Calculated properties

Y2ScN3 (space group P-3m1) by DD-r2SCANH with spin-orbit coupling -> excess of the least direct gap over the band gap by DD-r2SCANH 0.59 eV
CdNa4O3 (space group Cc, no. 9) by r²SCAN -> density 3.31 g/cm³, energy above competing phases 32 meV/atom, cohesive energy 3.07 eV/atom
Hf2NbC3 (space group Immm), spin-orbit: if heavy by the bands' velocities (r2SCAN, with PBEsol's spin-orbit correction) -> plasma energy in r2SCAN, with any correction for spin-orbit coupling 5.35 eV
SnY2Se (space group Cmcm, no. 63) by r²SCAN -> density 6.02 g/cm³, energy above competing phases 49 meV/atom, cohesive energy 4.94 eV/atom, states at Fermi level 0.45 per eV per atom
MnIrCl6 (space group Fm-3m) by r²SCAN -> shear modulus 19 GPa, Young's modulus 49 GPa
Li2GeSe3 (space group Cmc2_1, no. 36) by r2SCAN's bands fitted to HSE06's (with spin-orbit coupling) -> band gap of the bands used, in HSE06 with spin-orbit coupling 2.49 eV
KSbO3-type Ru3Bi3O11 by r2SCAN+DMFT at 600 K -> resistivity's change with a tenth of the assumed scattering rate 33 %, paramagnet's electronic thermal conductivity at 600 K by DMFT 2.6 W/(m K)
AgMg2AlTe4 (space group I-42m) by r2SCAN+rVV10 -> lattice thermal conductivity along a at 300 K by the Boltzmann equation in r2SCAN 2.72 W/(m K), lattice thermal conductivity along b at 300 K by the Boltzmann equation in r2SCAN 2.72 W/(m K), lattice thermal conductivity along c at 300 K by the Boltzmann equation in r2SCAN 2.72 W/(m K), free path beyond which half of the heat is carried at 300 K by the Boltzmann equation in r2SCAN 93.7 nm, mean lattice thermal conductivity with one isotope of each element at 300 K by the Boltzmann equation in r2SCAN 2.75 W/(m K), share of the heat-carrying phonons' scattering that is by four-phonon collisions at 300 K by the Boltzmann equation in r2SCAN 24.5 %
Mn2Lu2O7 (space group Fd-3m, no. 227) by HSE06 -> theoretical least direct gap 2.80 eV
chalcopyrite SnBeP2 by r²SCAN -> lattice thermal conductivity in its best direction at 300 K by the Boltzmann equation in r2SCAN 36.88 W/(m K)
Ga2InP3 (space group Cc, no. 9) by r²SCAN -> electronic permittivity by r2SCAN 9.50
Hf3SiC (space group Cmcm, no. 63) by r2SCAN+rVV10 -> ratio of the second-greatest to the greatest of the three principal plasma energies 0.61, share of sunlight that a flat surface absorbs 50 %, transmittance of daylight through a film 10 nm thick 31 %, plasmonic quality −ε1/ε2 at 633 nm 0.00, reflectance at 633 nm 44 %, contrast of the reflectance between polarisations at 633 nm 5 points
Ga3ZnSc4 (space group Amm2, no. 38) by r²SCAN -> density 4.86 g/cm³, energy above competing phases 43 meV/atom, cohesive energy 3.85 eV/atom, states at Fermi level 0.67 per eV per atom
SrZnOTe (space group Cmcm) by r²SCAN -> density 5.63 g/cm³, energy above competing phases 129 meV/atom, cohesive energy 3.80 eV/atom
Co3NiAgO8 (space group C2/m, no. 12) by r2SCAN+U -> largest atomic moment 1.09 μB, magnetisation 0.00 T, lead of parallel spins over the best other order -18 meV per magnetic atom
Ta2Sn3CdO9 (space group Cm, no. 8) by r²SCAN -> density 7.01 g/cm³, energy above competing phases 101 meV/atom, cohesive energy 5.56 eV/atom
Li5H4 (space group P-3m1) by r2SCAN+rVV10, for the best-conducting or the mean polarisation -> photon energy at which transitions between bands give an ε2 of 1 for the best-conducting or the mean polarisation 3.94 eV, energy of the lowest plasmon for the best-conducting or the mean polarisation 1.63 eV
Sr3Ru2O7 (space group I4/mmm) by r²SCAN -> width of the clear window above the lowest plasmon 1.10 eV, width of the hyperbolic range of photon energy 0.39 eV, chroma C* 18, lightness L* 41, redness a* -3, yellowness b* -17
Cd2CaSe2S (space group Cmc2_1, no. 36) by r²SCAN -> electronic permittivity by r2SCAN 4.99
Ba2InSbO6 (space group Fm-3m) by HSE06 -> theoretical least direct gap 2.71 eV, theoretical band gap with spin-orbit coupling 2.71 eV, density 7.12 g/cm³, energy above competing phases -56 meV/atom; vs lab value: Ba2InSbO6 (tetragonal): density = 7.33 g/cm³
(110)-oriented Ga3MnMg2 surface (space group Cmcm, no. 63) by r²SCAN -> work function 3.92 eV
VLaN3 (space group P1, no. 1) by perturbation theory (r2SCAN) -> electronic permittivity, as AMSET was given it 10.4
RuZr3O (space group Pnma, no. 62) by isotropic Eliashberg theory in r2SCAN -> superconducting temperature by isotropic Eliashberg theory 5.1 K
sulvanite-type copper tantalum sulfide, temperature: 300 by HSE06 -> lattice thermal conductivity along c at 300 K by the Boltzmann equation in HSE06 4.75 W/(m K)
Ga6Sr2O11 (space group Pnnm, no. 58) by PBE0 -> static permittivity 13.5
MgMoN2 (space group P63/mmc) by r2SCAN, of the electrons alone, at long wavelengths -> birefringence 1.189, refractive index 3.342
Sn2CuLi2 (space group I4_1/amd, no. 141) by r2SCAN+rVV10 -> width of the hyperbolic range of photon energy 0.00 eV, chroma C* 13, lightness L* 65, redness a* 0.00, yellowness b* -13, least plasma energy over polarisations 4.78 eV
Zn4Ir2La (space group I4/mmm, no. 139) by r²SCAN -> density 11.43 g/cm³, energy above competing phases 139 meV/atom, cohesive energy 3.79 eV/atom, states at Fermi level 0.57 per eV per atom
calcium scandate (CaSc2O4) (space group Pnma, no. 62) by r²SCAN -> bulk modulus 158 GPa
HgCu2SiSeS3 (space group Cm, no. 8), gap: own, wavelength: 589, thickness: 500 by r2SCAN with independent particles and r2SCANh's gap -> spread of the onset of absorption between polarisations 0.09 eV, absorption coefficient at 589 nm 7.07 per μm, limiting solar efficiency of a film 500 nm thick 30.9 %, electronic permittivity by independent particles 7.85
FeAg2GeSe4 (space group Pmn2_1, no. 31) by LDA -> reflectance at 58.4 nm by TDDFT 4.2 %, reflectance at 30.4 nm by TDDFT 0.21 %, depth of absorption at 58.4 nm by TDDFT 18.9 nm, depth of absorption at 30.4 nm by TDDFT 38.6 nm
Ir2TaMg (space group I4/mmm, no. 139) by r²SCAN -> energy of formation -0.68 eV/atom